Compound; Space group; System; Theory; Remark; Surface formation energy [J m-2]
In5Sb4Bi (100); Imm2; film thickness 4.7 Å; MACE-MPA-0 (machine-learned potential); -; 0.31
Ga3Fe (001); P42/mnm; film thickness 9.7 Å; SCAN; doubtful: it includes the strain energy of another functional's geometry; 1.81
AlInO3 (11-20); R3c; film thickness 10.4 Å; PBE+D3; doubtful: it includes the strain energy of another functional's geometry; 1.63
TiVO4; I-4m2; (100) surface, 7.5 Å film; PBE; doubtful: it includes the strain energy of another functional's geometry; 0.48